compound, space group, functional, magnetic moment [μB/atom]
CuScO3, "P6_3/mmc, No. 194", r2SCAN meta-GGA, 0.00
Li2HfTeO6, "R3, No. 146", r2SCAN meta-GGA, 0.00